Computed values

Formula  Space group  System  Method  Remark  Density of states within about 0.2 eV of the Fermi level [states/eV per atom]
Al5Cu  Pmmm  (110) surface, 6.7 Å slab  PBEsol  -  0.472
NiZrSi  P63mc  (11-20) surface, 6.0 Å slab  HSE12s  doubtful: the cells may differ in a second way, such as a distortion that only some of them made, so their differences needn't come from the stated change  0.503